According to r2SCAN+rVV10 with independent particles and HSE06's gap, at 150 nm, magnesium tetraborate [P6₁22] (gap: HSE06, wavelength: 150, thickness: 500) has a real part of the refractive index at 150 nm (provided the direct gap exceeds the photon energy) of 1.85 and a birefringence at 150 nm (if below the direct band gap) of 0.009.